DFT results

compound & symmetry & system & method & remark & result \\
\hline
trigonal TaPt₂SSe₅ & P3m1, trigonal & - & BEEF-vdW & doubtful: it relaxed to a cell whose proportions differ from the given one's by over 8% & formation energy per atom -0.5 eV/atom \\
LaRuMnSi2 & F222 & - & HSE & - & DOS within ~0.4 eV of EF 0.361 states/eV per atom; near-EF spin polarization 9.74 %; largest single-site spin moment (m_max) 3.953 Bohr magnetons \\
hexagonal tantalum monoarsenide & P6̄2m, hexagonal & - & r²SCAN & - & calculated density 10.65 g/cm3; mean NN distance 2.523 angstrom; lattice constant a 6.472 angstrom; c lattice constant 3.299 angstrom; avg. NN distance at the As site (5 neighbors) 2.580 angstrom \\
tetragonal SrVO₂H & P4/mmm, tetragonal & - & HSE & - & net spin moment 0.0 μ_B/atom \\
trigonal Sb₄SeS & P3̄m1, trigonal & - & optPBE-vdW & - & computed energy band gap 0.0 eV \\
rhombohedral Mg₂ZrTiO₆ & R3, rhombohedral & +3% biaxial strain in the (11-20) plane, other dimensions held & HSE & - & computed energy band gap 5.2 eV \\
tetragonal TiIr₄Ge₃ & I4/mmm, tetragonal & - & HISS & - & frequency of the lowest Γ-point optical mode (negative values denote imaginary frequencies) -96.48 1/cm \\
Y2ScZn6Al6 & Fmmm & +2.4% uniaxial strain along [001], other dimensions held & BEEF-vdW & - & DOS within ~0.4 eV of EF 0.299 states/eV per atom \\